Simulation summary

PET-OMAD-S (machine-learned potential) gives Hf3TiRh2 (space group P4mm) (-2.25% biaxial strain in the (001) plane, other dimensions held) a lowest zone-center optical phonon frequency (negative if imaginary) of 71.89 cm-1.

HSE06 hybrid DFT predicts that AlYO3 (space group P21/m) has a lowest zone-center optical phonon frequency (negative if imaginary) of -293.6 cm-1.

DFT (PBEsol) gives Sr6HfO8 (space group Fm-3m) a lowest zone-center optical phonon frequency (negative if imaginary) of 67.95 cm-1, a direction-averaged optical dielectric constant of 3.661, a long-wavelength index of refraction (isotropic average) of 1.913 and a birefringence (n_e − n_o) of 0.000.

r2SCAN meta-GGA predicts that PdCd (space group Pnma) has a lowest zone-center optical phonon frequency (negative if imaginary) of 63.65 cm-1.

DFT-LDA gives CrRh (space group P4/mmm) a lowest zone-center optical phonon frequency (negative if imaginary) of 166.2 cm-1.

r2SCAN meta-GGA predicts that Cd2Hg3Zn3S8 (space group P3m1) has a lowest zone-center optical phonon frequency (negative if imaginary) of 16.73 cm-1, an average lattice thermal conductivity at 300 K of 1.284 W/m·K, a lattice thermal conductivity perpendicular to the c axis at 300 K of 1.603 W/m·K and a mean κ_lat of the monoisotopic crystal at T = 300 K of 1.306 W/m·K.

SevenNet-l3i5 (machine-learned potential) gives Sn6S5Se (space group C2/m) a lowest zone-center optical phonon frequency (negative if imaginary) of -74.79 cm-1.

r2SCAN meta-GGA predicts that arsenopyrite-type iridium dinitride ((010)-plane biaxial strain: -2.4%) has a lowest zone-center optical phonon frequency (negative if imaginary) of 183.6 cm-1.

DFT (PBEsol) gives CuHg2InTe4 (space group Cm) (+2.4% biaxial strain in the (010) plane) a lowest zone-center optical phonon frequency (negative if imaginary) of 22.29 cm-1.

DFT (PBEsol) gives Ba2ZnSbO6 (space group Fm-3m) a lowest zone-center optical phonon frequency (negative if imaginary) of 114.7 cm-1.

DFT (PBEsol) predicts that AgZrPO5 (space group C2/c) has a lowest zone-center optical phonon frequency (negative if imaginary) of -26.23 cm-1, a direction-averaged optical dielectric constant of 4.000 and a long-wavelength index of refraction (isotropic average) of 2.000.

PET-OMat-S (machine-learned potential) gives Ti3Pt2Si (space group P4/mmm) (with the lattice vectors of Ti3Pt2Ga) a lowest zone-center optical phonon frequency (negative if imaginary) of 57.16 cm-1.

HSE06 hybrid DFT gives Sc4RuCo (space group I422) a lowest zone-center optical phonon frequency (negative if imaginary) of 95.33 cm-1.

MACE-MPA-0 (machine-learned potential) gives Pt4ZnGa3Ge4 (space group P-43m) a lowest zone-center optical phonon frequency (negative if imaginary) of 60.07 cm-1.

PET-OMat-S (machine-learned potential) gives In3Al2P4Sb (space group Imm2) (with the lattice vectors of In3Al2As4Sb) a lowest zone-center optical phonon frequency (negative if imaginary) of 45.93 cm-1.

HSE06+D3 gives Ti3SO5 (space group P31m) (remark: doubtful: two programs disagree under rVV10) a lowest zone-center optical phonon frequency (negative if imaginary) of 27.98 cm-1.

DFT (PBEsol) gives Al4PAsSb2 (space group P-4m2) a lowest zone-center optical phonon frequency (negative if imaginary) of 58.43 cm-1.

PET-OMAD-S (machine-learned potential) predicts that Zr2MoRh (space group Fm-3m) has a lowest zone-center optical phonon frequency (negative if imaginary) of 165.9 cm-1.

HSE06 hybrid DFT predicts that Mg4NiTl (space group I422) has a lowest zone-center optical phonon frequency (negative if imaginary) of 61.40 cm-1.

HSE06 hybrid DFT predicts that CaMnF6 (space group R-3) ((0001)-plane biaxial strain: +1%) has a lowest zone-center optical phonon frequency (negative if imaginary) of 49.41 cm-1.

r2SCAN meta-GGA predicts that NaMgAsO4 (space group I-4) (at 5 gigapascals) has a lowest zone-center optical phonon frequency (negative if imaginary) of 152.4 cm-1, a direction-averaged optical dielectric constant of 2.434, a long-wavelength index of refraction (isotropic average) of 1.560 and a birefringence (n_e − n_o) of -0.004.

r2SCAN meta-GGA gives LaHgHfP3 (space group P2_1/m) a lowest zone-center optical phonon frequency (negative if imaginary) of -119.7 cm-1.

r2SCAN meta-GGA gives MgCd2Se3 (space group Cmc2_1) ((001)-plane biaxial strain: +2%) a lowest zone-center optical phonon frequency (negative if imaginary) of 40.55 cm-1.

rVV10 gives NbMoSeTe3 (space group P3m1) ((0001)-plane biaxial strain: -3%) a lowest zone-center optical phonon frequency (negative if imaginary) of 21.80 cm-1.

PET-OMat-S (machine-learned potential) predicts that MgCuPd2 (space group P4/mmm) has a lowest zone-center optical phonon frequency (negative if imaginary) of 84.02 cm-1.

r2SCAN meta-GGA predicts that Li8Al (space group I4/mmm) (on the lattice of Ag8Al) has a lowest zone-center optical phonon frequency (negative if imaginary) of 195.5 cm-1.

SevenNet-0 (machine-learned potential) predicts that Pb3MgSe2Te2 (space group R3m) (+2% biaxial strain in the (10-10) plane, other dimensions held) has a lowest zone-center optical phonon frequency (negative if imaginary) of 27.58 cm-1.

MACE-MPA-0+D3(BJ) (machine-learned potential) predicts that Sr2ZrTiO6 (space group C2/m) has a lowest zone-center optical phonon frequency (negative if imaginary) of 69.26 cm-1.

PET-OMat-S (machine-learned potential) gives CoCu5 (space group P4/mmm) ([001] axis strained uniaxially by +2.25%) a lowest zone-center optical phonon frequency (negative if imaginary) of 80.38 cm-1.

r2SCAN meta-GGA predicts that Ta3Mn3Ir3Al2Tl (space group Imm2) ((001)-plane biaxial strain: -0.75%) has a lowest zone-center optical phonon frequency (negative if imaginary) of 96.57 cm-1.

HSEsol predicts that LuCo2Ge2 (space group I4/mmm) has a lowest zone-center optical phonon frequency (negative if imaginary) of 112.5 cm-1.

r2SCAN meta-GGA gives ScSnTe (space group P4/nmm) a lowest zone-center optical phonon frequency (negative if imaginary) of 38.07 cm-1.